Computed values

## amorphous InGaZnO4 (cooled at 270 K/ps), O atom (bonded to 2 In and 1 Ga at 1.84 to 2.14 Å), defect-free, quenched sample 5
r²SCAN results
remark: such values missed their lab check; a learned potential made the glass
¹⁷O NMR quadrupolar coupling parameter C_Q: 6.09 MHz
quadrupolar asymmetry: 0.08